With DFT (r2SCAN), we obtain for CdC7H2O6·3H2O (space group No. 1) a frequency of the highest polar LO mode of 3717 1/cm.
Calculations on GaSb (space group No. 136) with r²SCAN and r²SCAN+rVV10 (remark: has imaginary modes) yield a frequency of the highest polar LO mode of 243 1/cm. As measured, GaSb (sphalerite, F-43m) has a zone-centre LO phonon of 233 cm⁻¹ (298 K).
Calculations on cubic perovskite Br3CdCs (space group No. 221) with r²SCAN and r²SCAN+rVV10 yield a frequency of the highest polar LO mode of 192 1/cm.
Calculations on Mn2MoP12 (space group No. 15) with DFT (r2SCAN) yield a frequency of the highest polar LO mode of 531 1/cm.
With r²SCAN and r²SCAN+rVV10, we obtain for cristobalite-like GeSe2 (space group No. 122) a frequency of the highest polar LO mode of 305 1/cm.
Calculations on Cu2MnS4Ti (space group No. 121) with r²SCAN and HSE06 yield a frequency of the highest polar LO mode of 447 1/cm.
Calculations on LaZn3As3 (space group Pnma) with DFT (r2SCAN) yield a frequency of the highest polar LO mode of 242 1/cm.
Calculations on CaP4 (space group P21/c) with DFT (r2SCAN) yield a frequency of the highest polar LO mode of 463 1/cm.